First-principles data

With DFT (r2SCAN), we obtain for MgIrZnSi in P-3m1 a DOS(EF) (with SOC) of 0.17 per eV per atom and an atomization energy per atom with SOC of 4.09 eV/atom.